{"compound": "As2Se3 glass", "system": "reaction Se-Se + H2 → Se-H + H-Se of one molecule with one Se-Se bond, d(Se–Se) = 2.37 Å for a single typical bond, attacked Se: 1 Se, 1 As, leaving Se: 1 Se, 1 As, 101° to the bond", "method": "r²SCAN+rVV10", "remark": "this method missed its lab check on reaction energies; a learned potential made the glass", "reaction energy (from the free gas and the empty glass, negative if favourable) [eV]": 0.10}
{"compound": "surface decomposition of SiCl3OH* to SiCl2OH* + Cl* on the Si termination of Mo5Si3(110)", "method": "harmonic transition-state theory on r²SCAN+rVV10//rev-vdW-DF2", "remark": "the same calculation in rev-vdW-DF2 missed its lab check on barriers", "log10 of the forward rate constant in s⁻¹ (200 °C)": 4.8, "log10 of the forward rate constant in s⁻¹ (300 °C)": 6.1, "log10 of the forward rate constant in s⁻¹ (400 °C)": 7.0, "log10 of the backward rate constant in s⁻¹ (300 °C, per site at unit coverages)": -7.4, "log10 of the reaction probability per collision from the gas (300 °C)": -6.7}
{"compound": "hydroxylated m-HfO2(-111) with 2.3 terminal and 2.3 bridging OH groups per nm²", "system": "band of the Hf-O stretch of OH bonded to two Hf (the lower in wavenumber of 2 such; one mode per cell) at the reacting site before the step O-H* + O-HfCl3* → (O)2HfCl2* + HCl (earlier: HfCl4 binds at O-H and loses Cl as HCl), 1.3 nm² surface cell", "method": "r²SCAN+rVV10", "remark": "such values missed their lab check in r2SCAN+rVV10; less sure, as it couples to atoms that were held", "harmonic wavenumber [cm-1]": 438, "harmonic wavenumber with D in place of H [cm-1]": 424}
{"compound": "bilayer of GaSe-type In2SeTe (Se-In-In-Te from the bottom) in AbbA BccB stacking", "system": "stacking sequence read from the bottom up, capital letters denote anions", "method": "DFT-LDA", "remark": "not checked against measurements", "theoretical band gap [eV]": 0.78}
{"compound": "O-site Cl dopant in a-Ga2O3", "system": "on a threefold-coordinated O site with Ga neighbors at 1.90, 1.90 and 1.98 Å in the pristine host", "method": "HSE06 (relaxed in HSE06)", "remark": "a learned potential made the glass; not checked against measurements; one site in one model; one of its charges may have a lower form", "transition level below conduction band (+1/-1) [eV]": -0.23}
{"compound": "c-elemental silicon", "system": "zinc–arsenic complex (ZnSi–AsSi), M_tot = 1 μ_B at q = 0, M_tot = 0 μ_B at q = -1", "method": "HISS", "remark": "such values missed their lab check", "emission width at 0 K (electron capture at charge 0) [eV]": 0.18, "emission width at 0 K (hole capture at charge -1) [eV]": 0.14}
{"compound": "alpha-aluminum(III) oxide", "space_group": "R-3c", "system": "tungsten-on-aluminum substitution (WAl), M_tot = 1 μ_B at q = -2, M_tot = 0 μ_B at q = -3", "method": "DD-r²SCAN", "remark": "one charge is never the lowest (negative U); a lower state was found; such values missed their lab check", "relaxation energy (charge -2, from the geometry of charge -3) [eV]": 1.86, "relaxation energy (charge -3, from the geometry of charge -2) [eV]": 1.65}
{"compound": "zinc-blende GaAs", "space_group": "F-43m", "system": "Te on As's site next to a vacancy of As, net spin 1 μB at charge +1 and 0 μB at charge 0", "method": "HSE", "remark": "one charge is never the lowest (negative U); other motions may carry the capture; one vibration describes it poorly; from an extrapolated curve; such barriers missed their lab check, and real ones can be far lower", "Marcus capture barrier (electron capture at charge +1) [eV]": 0.16}
{"compound": "F diffusion along the coincidence interface of Rh(111) with bcc Ta(110)", "system": "coincidence lattice with 6:5 surface cells, θ = 19.5°, ε(Ta) = -0.4%, -2.4%", "method": "RPBE", "remark": "the same calculation in r2SCAN missed its lab check; an idealized interface; the defect probably lies lower away from the interface", "migration barrier of the interstitial F (along [-101]) [eV]": 0.00, "migration barrier of the interstitial F (along [1-21]) [eV]": 2.07}
{"compound": "hexagonal germanium(IV) oxide", "system": "vacancy–fluorine complex (VO–FO), charge 0, spin 1/2, about C1 symmetry, nucleus: O with 2 Ge at 1.73 to 1.79 Å, 1.79 Å from the atom with the most spin", "method": "HSE", "remark": "this charge is never the stable one", "isotropic ¹⁷O hyperfine coupling a [MHz]": -60.2, "axial ¹⁷O hyperfine coupling b (A∥ = a + 2b) [MHz]": -8.73, "quadrupole coupling eQVzz/h of ¹⁷O [MHz]": -7.77, "field-gradient asymmetry η": 0.46, "net spin on the atom (in its Voronoi cell) [electrons]": 0.055, "net s spin on the atom (in its PAW sphere) [electrons]": 0.007}
{"compound": "an extra B atom in amorphous Ti35Si22N43", "system": "in one cell, at the highest saddle of the easiest endless path, with nearby atoms N 1.44, Ti 2.14, Ti 2.23, Ti 2.30 Å away, without zero-point energy", "method": "r²SCAN", "remark": "not checked against measurements; an unconverged hop may be higher; for H in metallic glasses such barriers are mostly above the measured ones; a learned potential made the glass", "activation energy of permeation (per atom, from α-rhombohedral B) [eV]": 1.50, "activation energy of diffusion [eV]": 2.18}
{"compound": "pristine molybdenum (110) substrate", "system": "N atom (bonded to 2 C and Hf, and to Mo of the surface) of intact adsorbed HfCp(NMe2)3, 0.89 nm⁻² coverage", "method": "RPBE ΔSCF on r²SCAN+rVV10 geometries", "remark": "not checked against measurements; partly dissociated, with a bond stretched by over 18%", "core-level N 1s binding-energy shift (relative to N bonded to 2 C and Hf in gaseous HfCp(NMe2)3, a mean over 3 such atoms, after adding the adsorbate-free surface's work function) [eV]": 0.13}
{"compound": "alpha-quartz SiO2", "space_group": "P3221", "system": "Hf on Si's site next to interstitial H, in its lowest form at each charge", "method": "DD-r²SCAN", "remark": "not checked against measurements", "transition level above valence band (+1/-1) [eV]": 6.61, "pressure coefficient of the transition level's height above the valence band (+1/-1) [meV/GPa]": 40, "pressure coefficient of the transition level's depth below the conduction band (+1/-1) [meV/GPa]": 89}
{"compound": "OH⁻-mediated Si–Si scission of SiH3-SiH3 (a cluster representing silicon) in aqueous medium", "system": "with 4 extra explicit water molecules and 1 M etchant, via an associative route", "method": "ωB97M-V/SMD//B3LYP-D4", "remark": "this method missed its lab check", "gas-phase electronic part of the Gibbs energy barrier at 25 °C [kJ/mol]": -45.4, "continuum solvation part of the Gibbs energy barrier at 25 °C [kJ/mol]": 34.1, "zero-point part of the Gibbs energy barrier at 25 °C [kJ/mol]": 9.4, "thermal enthalpy part of the Gibbs energy barrier at 25 °C [kJ/mol]": -0.5, "entropic (-TΔS) part of the Gibbs energy barrier at 25 °C [kJ/mol]": 46.0}
{"compound": "ScAl", "space_group": "Pm-3m", "system": "boron diffusing interstitially, exposed to B2H6 and H2 at 1 bar each, extrapolated from infinite dilution, ignoring compound formation", "method": "r²SCAN + harmonic transition-state theory", "remark": "not checked against measurements; the whole cell distorts at a saddle, so it may depend much on the cell's size", "log10 of the permeability in atoms/(m s) (100 °C)": 5.9}
{"compound": "amorphous oxide with a metal composition of In:Ga:Zn = 10:1:1", "system": "In atom (bonded to 5 O; 3.78 Å from the defect) at an O vacancy with one H 2.1 Å away (charge -1; as H on metal; the missing O was bonded to 3 In and 1 Zn; the metals nearest to the vacant site are In at 1.6 Å, In at 1.8 Å, Zn at 2.4 Å, In at 2.8 Å and In at 3.5 Å)", "method": "HSE06 on r²SCAN geometries", "remark": "such values missed their lab check, which had only other elements; a learned potential made the glass; it may ionize in a larger cell; metals trap two of the electrons, and in HSE06 such forms are almost never as stable as charge +1", "quadrupole coupling C_Q of ¹¹⁵In [MHz]": 244}